First-principles data

Calculations on the Sn1 Zr2 (100) surface [I4/mmm, tetragonal] (slab thickness = 9.3 Å) with WC yield a density of states within about 0.2 eV of the Fermi energy of 1.270 states/eV per atom.

With HISS, we obtain for the Co1 Fe4 Si1 (110) surface [P4/mmm, tetragonal] (slab thickness = 7.9 Å) a density of states within about 0.2 eV of the Fermi energy of 0.175 states/eV per atom, a spin polarization P close to the Fermi level of 35.68 % and a maximum atom-resolved spin moment of 3.300 Bohr magnetons.

With HSEsol, we obtain for the (100) surface of Pd2PtGe2 [Cmc21] (5.7 Å film) (remark: doubtful) a density of states within about 0.2 eV of the Fermi energy of 0.393 states/eV per atom.

Calculations on the Sn1 Ta1 (001) surface [P2_13, cubic] (slab thickness = 13.5 Å) with HSE03 yield a density of states within about 0.2 eV of the Fermi energy of 0.387 states/eV per atom.

Calculations on the (100) surface of NbW4Mo [Cmm2] (9.5 Å film) with r2SCAN+SOC yield a density of states within about 0.2 eV of the Fermi energy of 0.757 states/eV per atom.

Calculations on the Ta1 Ti1 W2 (010) surface [Imm2, orthorhombic] (slab thickness = 9.0 Å) with r2SCAN+rVV10 yield a density of states within about 0.2 eV of the Fermi energy of 0.954 states/eV per atom.

With DFT (LDA), we obtain for the In1 Ni1 Sb1 (110) surface [F-43m, cubic] (slab thickness = 10.9 Å) a density of states within about 0.2 eV of the Fermi energy of 0.402 states/eV per atom.

With DFT-HSE06, we obtain for a (100) surface slab of Ba1 Pd2 Sb2 (about 7 Å thick, with platinum in place of the outermost palladium) a density of states within about 0.2 eV of the Fermi energy of 0.416 states/eV per atom.

Calculations on the Ni2 Se1 Te2 (001) surface [P-1, triclinic] (slab thickness = 9.9 Å) with DFT-r2SCAN yield a density of states within about 0.2 eV of the Fermi energy of 0.612 states/eV per atom.

Calculations on Rh3NiGa2 [P-3m1] with DFT-PBEsol yield a density of states within about 0.2 eV of the Fermi energy of 0.933 states/eV per atom, a spin polarization P close to the Fermi level of -22.15 %, a Hill shear modulus of 71.92 GPa, a modulus of elasticity (Hill average) of 194.7 GPa, an elastic stiffness coefficient c11 of 358.7 GPa and an elastic stiffness coefficient c12 of 179.3 GPa.

Calculations on a sheet of PtTe2 [P63mc] (4 layers) with LDA (VWN) yield a density of states within about 0.2 eV of the Fermi energy of 0.330 states/eV per atom.

With r2SCAN+SOC, we obtain for the C4 Nb1 Si2 W1 (11-20) surface [P3m1, trigonal] (slab thickness = 7.8 Å) a density of states within about 0.2 eV of the Fermi energy of 0.223 states/eV per atom.